## clean Ta(110) single-crystal surface, ordered monolayer of the phosphonic acid C2H7O3P (R-PO(OH)2 → RPO3H* + ½ H2, R = ethyl)
BEEF-vdW on rev-vdW-DF2 geometries results
remark: this kind of calculation missed its lab check
optimal packing density among 3.72, 4.35 and 5.21 (lowest energy per molecule): 4.35 molecules/nm²

## bare monoclinic ZrO2(-111), ordered monolayer of the carboxylic acid C12H24O3 (R-COOH → RCOO* + H*, R = 11-hydroxyundecyl, H* on a surface anion)
optB88-vdW on rev-vdW-DF2 geometries results
remark: this kind of calculation missed its lab check
most favorable packing density by energy per molecule (2.25 or 4.51): 2.25 molecules/nm²

## uncoated beta-Ga₂O₃(010), ordered monolayer of the phosphonic acid C6H7O3P (R-PO(OH)2 → RPO3H* + H*, R = phenyl, H* on a surface anion)
optB88-vdW on rev-vdW-DF2 geometries results
remark: this kind of calculation missed its lab check; at one density or more, protons moved, so the layer isn't quite the equation's product; at one density or more, includes a rearrangement of the surface
optimal packing density among 1.46, 2.91 and 4.37 (lowest energy per molecule): 1.46 molecules/nm²

## bare TiN(100), ordered monolayer of the phosphonic acid C11H25O4P (R-PO(OH)2 → RPO3H* + ½ H2, R = 11-hydroxyundecyl)
rev-vdW-DF2 results
remark: this kind of calculation missed its lab check
optimal packing density among 3.2, 3.74 and 4.48 (lowest energy per molecule): 4.48 molecules/nm²